DFT results

When the reaction C3H9Si* + NH3 → C3H11NSi + H* at a full inhibitor layer of (dimethylamino)trimethylsilane (bound by SiMe3(NMe2) + H* → SiC3H9* + C2H7N; 2.8 per nm²) on amorphous SiO2 with 4.1 OH/nm² (surface cell area 1.45 nm², p = 10 Pa) is calculated with transition-state theory on optB88-vdW//r2SCAN+rVV10 (remark: r2SCAN+rVV10 missed its lab check on layers' densities and losses; one patch of a glass that a learned potential made; the loss may only thin the layer; the slab has a lower form), the lg(r_net / s⁻¹) per site, competing pathways excluded, T = 150 °C is -11.6, the lg(r_net / s⁻¹) per site, competing pathways excluded, T = 250 °C is -9.4, the lg(r_net / s⁻¹) per site, competing pathways excluded, T = 350 °C is -7.9 and the lg(r_net / s⁻¹) per site, competing pathways excluded, T = 450 °C is -6.7.